First-principles data

[r²SCAN+rVV10, without spin-orbit coupling, over all directions] Zn2Si2AsP3 (C2): effective mass of electrons = 0.37 m₀
[B3LYP] PbMg26Se27 (Fm-3m): computed E_gap = 3.1 eV
[r2SCAN meta-GGA] Zr5Ge4 (P4_12_12), (101) slab: electron work function = 4.4 eV
[vdW-DF3-opt2] AlAsTe (Pnma): formation enthalpy = -0.3 eV per atom
[r2SCAN meta-GGA] MgZrN2 (I4_1/amd): atomic volume = 11 Å³ per atom
[RPBE] CaCu2Sn2 (C2/m), (40-1) surface: hydrogen adsorption energy calculated with the RPBE functional = 0.386 eV, energy of adsorption of CO (GGA-RPBE) = -0.53 eV, RPBE adsorption energy of H relative to that of CO = 0.92 eV
[r²SCAN+U] FePO4·H2O (C2/c): formation enthalpy = -1.9 eV per atom
[r²SCAN+rVV10] Bi2TeO6 (Cmce), (131) slab (remark: about 1.8 eV less on a face of like energy; the crystal distorts in a learned potential): electron affinity at the semilocal level = 4.72 eV, ionization potential (semilocal DFT) = 6.98 eV
[r2SCAN meta-GGA] TiCo4Ga3 (I4/mmm): modulus of rigidity (G) = 101 GPa, E-modulus = 255 GPa
[r2SCAN meta-GGA] SrPt3Al2 (P6/mmm): modulus of rigidity (G) = 75 GPa, E-modulus = 191 GPa
[r2SCAN meta-GGA] Ba2SiSe4 (P21/m): bulk modulus K = 28 GPa
[r2SCAN meta-GGA] ordered CuIn0.5Ga0.5Te2 (I-4): mass density = 5.92 g/cm^3, energy relative to competing phases = 4 meV atom⁻¹, cohesive energy per atom = 3.11 eV per atom
[r2SCAN meta-GGA] Zr3Co8Cu (R3m): atomic volume = 13 Å³ per atom
[optB86b-vdW] Pb2La4I3 (P-3m1): mass density = 6.59 g/cm^3, energy relative to competing phases = 19 meV atom⁻¹, electronic DOS g(E_F) = 0.32 per eV per atom
[r²SCAN+U] Na2MgCrF7 weberite: formation enthalpy = -3.3 eV per atom
[r²SCAN+rVV10] CsCl-type MgRh (Pm-3m): formation enthalpy = -0.4 eV per atom